Computed values

Crystal, System, Theory, Remark, Result
Si0.5Ge0.5(100)-(2×1) with one F per dimer atom, "etch step (*Si)2(*SiF)GeF + HF(g) → (*Si)(*SiF)GeF2 + *SiH (HF breaking the Ge-Si back bond), initial bond lengths at one Ge site: Ge–F 1.74 Å, Ge–Si 2.40, 2.41, 2.46 Å, cell area 1.22 nm²", HSE06-D3(BJ)//r²SCAN+rVV10, not checked against measurements; one random arrangement of the alloy, adsorption energy before reaction (negative if bound) -0.46 eV; reaction energy (from the separated reactants to the product) 0.23 eV
gas-phase dissociative electron attachment e⁻ + SiEtCl2 → SiEtCl + Cl⁻, -, B2GP-PLYP-D3(BJ)//ωB97X-D3(BJ), not checked against measurements, thermochemical threshold energy at 0 K -0.10 eV